- orthorhombic Ni2CuTi5 [#44]: EAM (force field) GH 31.41 GPa, modulus of elasticity (Hill average) 85.65 GPa, Poisson's ratio (Voigt–Reuss–Hill average) 0.363, longitudinal acoustic velocity (polycrystalline average) 5.071 km s⁻¹, transverse acoustic velocity vT in polycrystalline form 2.350 km s⁻¹, θD from the mean sound velocity 317.2 K
- Sc2IrCo [P4/mmm]: revTPSS DOS within ~0.2 eV of EF 0.356 states/eV per atom, ⟨vF⟩ 5.720 10⁵ m/s, spin polarisation in the vicinity of the Fermi level 36.83 %, highest spin magnetic moment among all atomic sites 0.746 μB
- cubic Ba6ZrO8 [#225]: WC GH 44.88 GPa, modulus of elasticity (Hill average) 114.3 GPa, elastic stiffness c11 149.7 GPa, elastic stiffness c12 51.28 GPa, elastic stiffness c44 42.22 GPa
- MgLa2Zn3 [P4/mmm]: DFT (PBEsol) frequency of the lowest Γ-point optical mode (negative values denote imaginary frequencies) 62.35 cm⁻¹